DFT results

r2SCAN predicts that CaMgIn3 (space group I-4m2) has a plasma frequency of 4.49 eV, a rms Fermi velocity of 9.70 ×10⁵ m/s, a resistivity times mean free path of 24.4 ×10⁻¹⁶ Ω m², a lowest plasma frequency of 3.27 eV, a highest plasma frequency of 4.99 eV and a resistivity times mean free path along best axis of 20.1 ×10⁻¹⁶ Ω m². r2SCAN gives Ca2IrAuC (space group P4/mmm) a plasma frequency of 4.98 eV, a rms Fermi velocity of 8.07 ×10⁵ m/s, a resistivity times mean free path of 16.4 ×10⁻¹⁶ Ω m², a lowest plasma frequency of 2.63 eV, a highest plasma frequency of 7.79 eV and a resistivity times mean free path along best axis of 6.84 ×10⁻¹⁶ Ω m². r2SCAN predicts that AgAu4In (space group Cmmm) has a plasma frequency of 8.11 eV, a rms Fermi velocity of 12.7 ×10⁵ m/s, a resistivity times mean free path of 9.72 ×10⁻¹⁶ Ω m², a lowest plasma frequency of 7.93 eV, a highest plasma frequency of 8.32 eV and a resistivity times mean free path along best axis of 9.39 ×10⁻¹⁶ Ω m². r2SCAN gives Sc4Rh2PdIn (space group R-3m) a plasma frequency of 4.72 eV, a rms Fermi velocity of 5.38 ×10⁵ m/s, a resistivity times mean free path of 12.5 ×10⁻¹⁶ Ω m², a lowest plasma frequency of 4.39 eV, a highest plasma frequency of 4.88 eV and a resistivity times mean free path along best axis of 11.7 ×10⁻¹⁶ Ω m². r2SCAN predicts that EuZn2P2 (space group P-3m1) has a plasma frequency of 1.20 eV, a rms Fermi velocity of 2.97 ×10⁵ m/s, a resistivity times mean free path of 116 ×10⁻¹⁶ Ω m², a lowest plasma frequency of 0.55 eV, a highest plasma frequency of 1.41 eV and a resistivity times mean free path along best axis of 87.0 ×10⁻¹⁶ Ω m². r2SCAN predicts that PdCu14Si (space group Amm2) has a plasma frequency of 5.59 eV, a rms Fermi velocity of 6.66 ×10⁵ m/s, a resistivity times mean free path of 11.3 ×10⁻¹⁶ Ω m², a lowest plasma frequency of 5.50 eV, a highest plasma frequency of 5.67 eV and a resistivity times mean free path along best axis of 11.1 ×10⁻¹⁶ Ω m². r2SCAN predicts that Hf4IrAs (space group P4/mcc) has a plasma frequency of 2.79 eV, a rms Fermi velocity of 2.83 ×10⁵ m/s, a resistivity times mean free path of 21.3 ×10⁻¹⁶ Ω m², a lowest plasma frequency of 2.10 eV, a highest plasma frequency of 3.80 eV and a resistivity times mean free path along best axis of 14.1 ×10⁻¹⁶ Ω m². r2SCAN predicts that Sc3PdGe3 (space group C2/m) has a plasma frequency of 2.60 eV, a rms Fermi velocity of 3.44 ×10⁵ m/s, a resistivity times mean free path of 26.6 ×10⁻¹⁶ Ω m², a lowest plasma frequency of 2.20 eV, a highest plasma frequency of 3.20 eV and a resistivity times mean free path along best axis of 18.3 ×10⁻¹⁶ Ω m². r2SCAN predicts that D019 Mn3Ga (space group P63/mmc) has a plasma frequency of 2.72 eV, a rms Fermi velocity of 2.67 ×10⁵ m/s, a resistivity times mean free path of 19.2 ×10⁻¹⁶ Ω m², a lowest plasma frequency of 2.59 eV, a highest plasma frequency of 2.78 eV and a resistivity times mean free path along best axis of 18.9 ×10⁻¹⁶ Ω m². r2SCAN gives PtAu5Zn6 (space group Immm) a plasma frequency of 8.22 eV, a rms Fermi velocity of 12.5 ×10⁵ m/s, a resistivity times mean free path of 9.38 ×10⁻¹⁶ Ω m², a lowest plasma frequency of 7.79 eV, a highest plasma frequency of 8.50 eV and a resistivity times mean free path along best axis of 8.65 ×10⁻¹⁶ Ω m². r2SCAN+rVV10 predicts that GaCr4Te8 (space group F-43m) has a plasma frequency of 1.60 eV, a rms Fermi velocity of 2.62 ×10⁵ m/s, a resistivity times mean free path of 53.5 ×10⁻¹⁶ Ω m² and a spin polarisation of current of 56 %. r2SCAN predicts that Pd3Se4 (space group Fd-3m) has a plasma frequency of 2.86 eV, a rms Fermi velocity of 3.77 ×10⁵ m/s and a resistivity times mean free path of 23.7 ×10⁻¹⁶ Ω m². r2SCAN gives CaMgSn6 (space group P4/mmm) a plasma frequency of 5.76 eV, a rms Fermi velocity of 9.52 ×10⁵ m/s, a resistivity times mean free path of 15.4 ×10⁻¹⁶ Ω m², a lowest plasma frequency of 5.73 eV, a highest plasma frequency of 5.81 eV and a resistivity times mean free path along best axis of 15.1 ×10⁻¹⁶ Ω m². r2SCAN gives Zr6Ni16Al7 (space group Fm-3m) a plasma frequency of 2.32 eV, a rms Fermi velocity of 1.89 ×10⁵ m/s and a resistivity times mean free path of 18.9 ×10⁻¹⁶ Ω m². r2SCAN gives Ag2Ga3Al4 (space group C2/m) a plasma frequency of 8.10 eV, a rms Fermi velocity of 11.3 ×10⁵ m/s, a resistivity times mean free path of 9.09 ×10⁻¹⁶ Ω m², a lowest plasma frequency of 7.41 eV, a highest plasma frequency of 8.54 eV and a resistivity times mean free path along best axis of 8.45 ×10⁻¹⁶ Ω m². r2SCAN predicts that LaPd2Al3 (space group Cmcm) has a plasma frequency of 3.51 eV, a rms Fermi velocity of 4.53 ×10⁵ m/s, a resistivity times mean free path of 19.8 ×10⁻¹⁶ Ω m², a lowest plasma frequency of 3.23 eV, a highest plasma frequency of 3.79 eV and a resistivity times mean free path along best axis of 17.4 ×10⁻¹⁶ Ω m².